| crystal | theory | length of the breaking Mo-I bond in the transition state [Å] | ν_imag of the transition state (magnitude, slab frozen) [1/cm] | net charge on the adsorbate at the saddle point (Bader partitioning) [e] | ZPE correction to Ea,fwd [eV] |
|---|---|---|---|---|---|
| I-transfer step from adsorbed MoI2 to the Mo(111) surface, MoI2* → MoI* + I* | rev-vdW-DF2 | 4.33 | 34 | -0.91 | -0.01 |